Calculated properties

1. alpha-PbO2-type germania, Li_Ge center, 1/8 substitution: r2SCAN+rVV10 M_tot per cell 3 μB, maximum local spin moment 0.556 μB
2. MoTa2HfC3 [R3m], Pb_Ta center (site 1 of 2), 1/8 substitution: r2SCAN meta-GGA substitutional energy 3.54 eV
3. AgHg2AlS4 [I-42m], Sb substituting for Hg, 1 in 8: DFT-LDA calculated largest energy gap near the Fermi level 0.643 eV, calculated gap between the highest occupied and lowest unoccupied levels 0.000 eV
4. CaSr4B3N6 [Im-3m], C_N center, 1/12 substitution: r2SCAN meta-GGA substitutional energy 1.21 eV
5. NbS [P3m1], Pb substituting for Nb, 1 in 18: HSE06 hybrid DFT substitutional energy 4.26 eV
6. NiCoZr2Sb2 [Fdd2], Fe_Co center, 1/4 substitution: r2SCAN meta-GGA substitutional energy 0.23 eV
7. Zn4Cu3Pt [Pmma], Ga_Zn center (site 2 of 2), 1/16 substitution: r2SCAN meta-GGA substitutional energy -0.02 eV
8. Hf2NbGa [P4/mmm]: WC N(E) within ~0.2 eV of EF 0.999 states/eV per atom, average vF 3.606 10⁵ m/s
9. Ti2Zr2As4Te3Se [C2]: DFT (PBEsol) E_f -0.89 eV per atom
10. lutetium aluminum garnet [Ia-3d], Hf_Lu center, 1/12 substitution: r2SCAN meta-GGA (remark: doubtful: two programs disagree under PBEsol) substitutional energy 2.58 eV
11. CrMo3W4C8 [Amm2], neutral Va_Mo center (site 2 of 3), 32-atom cell, μi = μi(pure element): BLYP (remark: doubtful: it includes the strain energy of another functional's geometry) ΔEf 4.65 eV
12. AlTa2, (101) slab, thickness of about 10 Å, with substitution of the outermost Al by Co: HSE06 hybrid DFT N(E) within ~0.2 eV of EF 0.541 states/eV per atom